formula & symmetry & case & functional & remark & surface energy σ [J/m^2] \\
\hline
Ga4GeSb2Te & I-4 & (110) surface & r²SCAN & - & 0.6 \\
(314) Al$_2$Ni surface & I4/mmm & ISPIN = 1 & r²SCAN & - & 1.8 \\
ScNi3 & Pm-3m & (210) surface & r²SCAN & - & 2.2 \\
SrCaZn2 & Pmc21 & (021) surface & r²SCAN & - & 0.6 \\
(011) RuTmCe surface & Pnma & - & r²SCAN & - & 1.2 \\
(100) orthorhombic indium(III) tungstate surface & - & - & r²SCAN & - & 0.4 \\
(110) CdBaGeTe$_4$ surface & Ama2 & - & r²SCAN & - & 0.3 \\
(10-14) TiY$_4$N$_4$ surface & R-3m & - & r²SCAN & - & 1.2 \\
(010) Zn$_7$PbCa$_8$O$_{16}$ surface & Cm & - & r²SCAN & - & 1.2 \\
(151) Ag$_4$LiSb surface & Cmmm & - & r²SCAN & - & 0.7 \\
(010) Ti$_3$Y$_2$O$_8$Cl$_2$ surface & Pbcn & - & r²SCAN & - & 0.7 \\
(001) Ta$_2$BaK$_2$O$_7$ surface & I4/mmm & - & r²SCAN & - & 0.2 \\
(110) FeW$_{15}$B$_{16}$ surface & C2 & - & r²SCAN & - & 3.0 \\
(101) alpha-arsenic monosulfide surface & - & - & r²SCAN+rVV10 & - & 0.2 \\
(010) ZnAg$_2$GeTeS$_3$ surface & Cm & - & r²SCAN & - & 0.4 \\
(110) SrCsH$_3$ surface & Pm-3m & - & r²SCAN+rVV10 & - & 0.5 \\
TbFe8Al4 & I4/mmm & (101) surface & r²SCAN & - & 1.9 \\
Cu2Si & P-62m & (30-32) surface & r²SCAN & - & 0.9 \\
(111) Al$_{12}$Ca surface & I4/mmm & - & r²SCAN & - & 0.9 \\
(1-10) Te$_{17}$Se$_{12}$ surface & P1 & - & r²SCAN+rVV10 & - & 0.2 \\
Ti2TcOs & Fm-3m & (111) surface & r²SCAN & - & 3.1 \\
(110) Nb$_6$GeSb surface & Pm-3 & - & r²SCAN & - & 2.0 \\
La7YCu16O32 & C2 & (111) surface & r²SCAN & may be polar & 1.3 \\
(11-20) Hg$_2$Pd$_3$K surface & P6/mmm & - & r²SCAN & - & 0.8 \\
ZnSnSb2 & I-42d & (116) surface & r²SCAN+rVV10 & - & 0.7 \\
(101) PtPrSi surface & I4$_1$md & - & r²SCAN & - & 1.4 \\
(11-20) ZnNi$_4$Ti$_3$ surface & R-3m & ISPIN = 1 & r²SCAN & - & 1.8 \\
Ba3B2N4 & P212121 & (011) surface & r²SCAN+rVV10 & - & 0.7 \\
Sc3RuSi3 & Pnma & (101) surface & r²SCAN+rVV10 & - & 1.8 \\
(11-20) BiPd$_2$Te surface & P-6m2 & - & r²SCAN & - & 0.6 \\
(100) Zr$_3$ScN surface & Pm-3m & - & GGA-PBEsol & - & 1.6 \\
TbAu2Al2 & P4/nmm & (112) surface & r²SCAN & - & 1.2 \\